{"compound": "HfW3C2N2", "space_group": "C2/m", "method": "HISS", "atomic volume [A^3/atom]": 10.6}
{"compound": "V7Ir", "space_group": "Im-3m", "method": "DFT (LDA)", "atomic volume [A^3/atom]": 12.7}
{"compound": "LiYTi2O6", "space_group": "R3", "system": "uniaxial [11-20] strain of +0.5%", "method": "PET-MAD-S 1.6 (machine-learned potential)", "atomic volume [A^3/atom]": 10.9}
{"compound": "ZrSn4S4Se6", "space_group": "P3m1", "method": "PET-OMat-S+D3(BJ) (machine-learned potential)", "atomic volume [A^3/atom]": 24.3}
{"compound": "FeCo2Ga3", "space_group": "P4/mmm", "system": "+1% biaxial strain in the (001) plane", "method": "DFT-PBEsol", "atomic volume [A^3/atom]": 11.6}
{"compound": "AgCu6Ge", "space_group": "P-6m2", "method": "DFT-PBEsol", "atomic volume [A^3/atom]": 12.5}
{"compound": "TiCoCuZn", "space_group": "F-43m", "method": "DFT-PBEsol", "atomic volume [A^3/atom]": 12.4}
{"compound": "BaAl2GeO6", "space_group": "R-3", "method": "DFT (r2SCAN)", "atomic volume [A^3/atom]": 13.1}
{"compound": "MnFeCo2Ni", "space_group": "Fmm2", "system": "+1.2% (001) biaxial strain", "method": "SevenNet-0 (machine-learned potential)", "remark": "doubtful: it relaxed to a cell whose proportions differ from the given one's by over 8%", "atomic volume [A^3/atom]": 11.0}
{"compound": "LaPt2Sn2", "space_group": "P4/nmm", "method": "DFT-PBEsol", "atomic volume [A^3/atom]": 22.2}
{"compound": "C8O4Te2", "space_group": "Pca21", "method": "rVV10", "atomic volume [A^3/atom]": 15.9}
{"compound": "Bi3SbSeTe5", "space_group": "Pm", "method": "HSE06+D3", "atomic volume [A^3/atom]": 33.0}
{"compound": "Rh8CuNi", "space_group": "P4/mmm", "method": "SevenNet-0 (machine-learned potential)", "atomic volume [A^3/atom]": 13.9}
{"compound": "W2SnS6", "space_group": "P3m1", "system": "-2% (0001) biaxial strain", "method": "rev-vdW-DF2", "atomic volume [A^3/atom]": 19.0}
{"compound": "C4H7BrINTe2", "space_group": "Cc", "system": "uniaxial [001] strain of -1%", "method": "hybrid DFT (HSE06)", "atomic volume [A^3/atom]": 18.4}
{"compound": "WMnFeGa", "space_group": "P4222", "system": "at 5 GPa", "method": "DFT (r2SCAN)", "atomic volume [A^3/atom]": 12.3}